Al2RhIr (P4/mmm) by GGA-PBEsol → elastic Debye temperature 437.5 K
ZnPbSSe (P4/mmm) by GGA-PBEsol → elastic Debye temperature 240.4 K
hcp aluminum (P6_3/mmc) by revPBE → elastic Debye temperature 391.8 K; vs lab value: Al (phase not stated): Debye temperature = 428 K (mostly from low-temperature calorimetry)
Pd3Ag3Sn2 (Pmm2) by GGA-PBEsol → elastic Debye temperature 228.2 K
hafnium diselenide (Pa-3) by PBE+D3(BJ) → elastic Debye temperature 238.7 K
Al2LuLaO6 (P-3m1) by GGA-PBEsol → elastic Debye temperature 472.8 K
WZ aluminum arsenide, in the unit cell of GaAs by r²SCAN → elastic Debye temperature 402.3 K; vs lab value: unstrained AlAs (cubic, F-43m): Debye temperature = 417 K (300 K)
CuAu-ordered Ga2PAs by DFT-LDA → elastic Debye temperature 387.5 K